Simulation summary

r2SCAN predicts that Sc4CoNi2 (R-3m) has a crystal density of 4.86 g/cm³, an energy relative to the most stable decomposition products of 55 meV per atom, an atomization energy per atom of 4.62 eV per atom and a DOS at the Fermi level of 0.50 per eV per atom.

r2SCAN gives Ti₃NbC₄ (#65) a width of the spectral range with hyperbolic behavior of 0.00 eV, a C* (CIE L*C*h) of 2, a L* of 73, a colour coordinate a* of 0.00, a b* of -2 and a lowest of the three principal plasma energies of 5.14 eV.

r2SCAN gives AsCl₂F (#62) a net magnetization of 0.0 μB/atom.

r2SCAN predicts that the (100) facet of L12 MgAg₃ has a surface formation energy of 1.0 J/m^2.

r2SCAN predicts that the (21̄1̄1) facet of Sc₆O (#162) has a work function Φ of 3.3 eV.

full matrix elements in PBEsol, on HSE06's bands gives InAlTe3 (Cc) an electron mobility calculated with full electron–phonon matrix elements of 51 cm² V⁻¹ s⁻¹ and a μh from full matrix elements of 110 cm² V⁻¹ s⁻¹.

HSE06 gives KP (#19) a computed Eg of 1.8 eV.

PBEsol predicts that SrPd6Sn4 (P-6m2) has a bulk modulus B0 of 121 GPa.